| Crystal | Symmetry | Theory | Shear modulus μ [GPa] | Young's modulus E [GPa] | measured |
|---|---|---|---|---|---|
| orthorhombic CsBiHf2S6 | Pnma | r²SCAN+rVV10 | 18 | 45 | - |
| ScInS2 | R-3m | r²SCAN+rVV10 | 31 | 79 | - |
| monoclinic Mg4CdO5 | C2/m | r2SCAN | 103 | 254 | - |
| orthorhombic Ti4BN2 | Cmcm | r²SCAN+rVV10 | 150 | 370 | - |
| orthorhombic Mn4AlB5 | Cmcm | r2SCAN | 147 | 353 | - |
| rhombohedral InPaN2 | R-3m | r2SCAN | 29 | 80 | - |
| monoclinic BiScO3 | C2/c | r2SCAN | 62 | 153 | - |
| delafossite AgAlO2 | R-3m | r2SCAN | 63 | 169 | - |
| tetragonal TiNi6Pt4ZnAl8 | P4/mmm | r2SCAN | 77 | 203 | - |
| trigonal Li32Hf16AsN31 | P3m1 | r2SCAN | 116 | 269 | - |
| HgSc2F6 | Fd-3m | r²SCAN+rVV10 | 32 | 80 | - |
| SrNbON | P63mc | r2SCAN | 119 | 295 | - |
| LiBaAl3N4 | I4/m | r2SCAN | 93 | 227 | - |
| cubic Ta4Co8Ga3Al | Pm-3m | r2SCAN | 111 | 284 | - |
| cubic ScTi3Ni12 | Im-3m | r2SCAN | 99 | 255 | - |
| FeSi2 | Cmce | r2SCAN | 147 | 354 | Young's modulus 205 GPa |